Computed values

Task: estimate the r²SCAN result for ZnO [P3m1, #156] (remark: signs depend on the cell's orientation).
Answer: lattice contribution to the linear electro-optic coefficient r33 0.56 pm/V, lattice contribution to the linear electro-optic coefficient r13 -0.05 pm/V, lattice contribution to the linear electro-optic coefficient r51 -0.19 pm/V and lattice contribution to the linear electro-optic coefficient r22 -0.13 pm/V

Task: estimate the r²SCAN result for IrSiS [P2₁, #4] (remark: signs depend on the cell's orientation).
Answer: lattice contribution to the linear electro-optic coefficient r22 -0.28 pm/V, lattice contribution to the linear electro-optic coefficient r61 -0.11 pm/V, lattice contribution to the linear electro-optic coefficient r12 0.10 pm/V, lattice contribution to the linear electro-optic coefficient r43 -0.21 pm/V, lattice contribution to the linear electro-optic coefficient r63 -0.08 pm/V and lattice contribution to the linear electro-optic coefficient r32 0.01 pm/V

Q: What does r²SCAN give for CaLaAl₃O₇ [P2₁, #4] (remark: signs depend on the cell's orientation)?
A: The lattice contribution to the linear electro-optic coefficient r63 is 0.46 pm/V, the lattice contribution to the linear electro-optic coefficient r52 is 0.44 pm/V, the lattice contribution to the linear electro-optic coefficient r43 is 0.38 pm/V, the lattice contribution to the linear electro-optic coefficient r32 is -0.35 pm/V, the lattice contribution to the linear electro-optic coefficient r41 is 0.12 pm/V and the lattice contribution to the linear electro-optic coefficient r12 is 0.19 pm/V.

Task: estimate the r²SCAN result for ordered Ba₀.₅Ca₀.₅Ga₂O₄ [Imm2, #44] (remark: signs depend on the cell's orientation).
Answer: lattice contribution to the linear electro-optic coefficient r51 -1.13 pm/V, lattice contribution to the linear electro-optic coefficient r13 -0.95 pm/V, lattice contribution to the linear electro-optic coefficient r33 0.53 pm/V, lattice contribution to the linear electro-optic coefficient r42 -0.50 pm/V and lattice contribution to the linear electro-optic coefficient r23 -0.46 pm/V

Task: estimate the r²SCAN result for Zr₂TiSnO₈ [P2, #3] (remark: signs depend on the cell's orientation).
Answer: lattice contribution to the linear electro-optic coefficient r22 -5.47 pm/V, lattice contribution to the linear electro-optic coefficient r43 -2.68 pm/V, lattice contribution to the linear electro-optic coefficient r32 -2.11 pm/V, lattice contribution to the linear electro-optic coefficient r61 -2.09 pm/V, lattice contribution to the linear electro-optic coefficient r12 -1.71 pm/V and lattice contribution to the linear electro-optic coefficient r41 -0.52 pm/V

Task: estimate the r²SCAN result for Ba₃ZnB₅O₁₀(PO₄) [Pmn2₁, #31] (remark: signs depend on the cell's orientation).
Answer: lattice contribution to the linear electro-optic coefficient r51 -1.01 pm/V, lattice contribution to the linear electro-optic coefficient r13 -0.15 pm/V, lattice contribution to the linear electro-optic coefficient r42 0.34 pm/V, lattice contribution to the linear electro-optic coefficient r33 -0.01 pm/V and lattice contribution to the linear electro-optic coefficient r23 -0.08 pm/V

Task: estimate the r²SCAN result for ordered Cd₀.₂Zn₀.₈S [P3m1, #156] (remark: signs depend on the cell's orientation).
Answer: lattice contribution to the linear electro-optic coefficient r33 -0.48 pm/V, lattice contribution to the linear electro-optic coefficient r51 0.39 pm/V, lattice contribution to the linear electro-optic coefficient r13 0.28 pm/V and lattice contribution to the linear electro-optic coefficient r22 -0.06 pm/V

Task: estimate the r²SCAN result for SrAlSi5O2N7 [P1] (remark: signs depend on the cell's orientation).
Answer: lattice contribution to the linear electro-optic coefficient r22 3.47 pm/V, lattice contribution to the linear electro-optic coefficient r11 2.60 pm/V, lattice contribution to the linear electro-optic coefficient r12 -1.72 pm/V, lattice contribution to the linear electro-optic coefficient r23 1.56 pm/V, lattice contribution to the linear electro-optic coefficient r62 0.97 pm/V and lattice contribution to the linear electro-optic coefficient r33 -0.82 pm/V

Q: What does r2SCAN and r2SCAN+rVV10 give for Mg3Si2O5(OH)4 [P31m] (remark: signs depend on the cell's orientation)?
A: The lattice contribution to the linear electro-optic coefficient r33 is 1.64 pm/V, the lattice contribution to the linear electro-optic coefficient r13 is 0.46 pm/V, the lattice contribution to the linear electro-optic coefficient r11 is 0.06 pm/V and the lattice contribution to the linear electro-optic coefficient r51 is -0.17 pm/V.

Q: What does r²SCAN give for ordered inverse spinel MgGa₂O₄ [P4₁22, #91] (remark: signs depend on the cell's orientation)?
A: The lattice contribution to the linear electro-optic coefficient r41 is 0.02 pm/V.

Task: estimate the r²SCAN result for Ba7Cl2F12 [P-6] (remark: signs depend on the cell's orientation).
Answer: lattice contribution to the linear electro-optic coefficient r11 0.30 pm/V and lattice contribution to the linear electro-optic coefficient r22 0.18 pm/V

Task: estimate the r2SCAN and r2SCAN+rVV10 result for beta-Cu₂HgI₄ (remark: signs depend on the cell's orientation).
Answer: lattice contribution to the linear electro-optic coefficient r41 5.25 pm/V and lattice contribution to the linear electro-optic coefficient r63 4.39 pm/V

Task: estimate the r²SCAN result for Cu₂GaBS₄ [I4̄, #82] (remark: signs depend on the cell's orientation).
Answer: lattice contribution to the linear electro-optic coefficient r51 -0.11 pm/V, lattice contribution to the linear electro-optic coefficient r13 -0.23 pm/V, lattice contribution to the linear electro-optic coefficient r41 0.75 pm/V and lattice contribution to the linear electro-optic coefficient r63 0.10 pm/V

Q: What does r²SCAN give for Al₂Se₃ [Cc, #9] (remark: signs depend on the cell's orientation)?
A: The lattice contribution to the linear electro-optic coefficient r33 is 0.46 pm/V, the lattice contribution to the linear electro-optic coefficient r13 is -0.86 pm/V, the lattice contribution to the linear electro-optic coefficient r51 is -0.09 pm/V, the lattice contribution to the linear electro-optic coefficient r42 is -0.20 pm/V, the lattice contribution to the linear electro-optic coefficient r23 is 0.05 pm/V and the lattice contribution to the linear electro-optic coefficient r53 is 0.22 pm/V.

Q: What does r2SCAN and r2SCAN+rVV10 give for CIPS (CuInP₂S₆) (remark: signs depend on the cell's orientation)?
A: The lattice contribution to the linear electro-optic coefficient r33 is 5.62 pm/V, the lattice contribution to the linear electro-optic coefficient r31 is 0.91 pm/V, the lattice contribution to the linear electro-optic coefficient r53 is 0.41 pm/V, the lattice contribution to the linear electro-optic coefficient r51 is 0.07 pm/V, the lattice contribution to the linear electro-optic coefficient r42 is 0.00 pm/V and the lattice contribution to the linear electro-optic coefficient r23 is -0.59 pm/V.

Task: estimate the r²SCAN result for Sr₄Sn₄O₁₁ [P1, #1] (remark: signs depend on the cell's orientation).
Answer: lattice contribution to the linear electro-optic coefficient r12 34.2 pm/V, lattice contribution to the linear electro-optic coefficient r21 -30.2 pm/V, lattice contribution to the linear electro-optic coefficient r22 36.5 pm/V, lattice contribution to the linear electro-optic coefficient r11 -26.8 pm/V, lattice contribution to the linear electro-optic coefficient r62 -9.71 pm/V and lattice contribution to the linear electro-optic coefficient r61 8.12 pm/V